Calculated properties

Ag2HgSiS4 (space group #121)
functional: r2SCAN meta-GGA
magnetic moment per atom: 0.00 μB per atom

Bi3In2Se7I (space group Pnma)
functional: r2SCAN+rVV10
magnetic moment per atom: 0.00 μB per atom

Sr2(CN2)Br2 (space group #12)
functional: r2SCAN meta-GGA
magnetic moment per atom: 0.00 μB per atom

CaLaFeWO6 (space group #1)
functional: r2SCAN+U
magnetic moment per atom: 0.00 μB per atom

FeIr10B3 (space group #225)
functional: r2SCAN meta-GGA
magnetic moment per atom: 0.23 μB per atom

Ba3Si2As4 (space group C2/c)
functional: r2SCAN+rVV10
magnetic moment per atom: 0.00 μB per atom

monoclinic Li3BN2
functional: r2SCAN meta-GGA
magnetic moment per atom: 0.00 μB per atom

La12Co6Tl (space group #204)
functional: r2SCAN meta-GGA
remark: the magnetic order is undecided
magnetic moment per atom: 0.04 μB per atom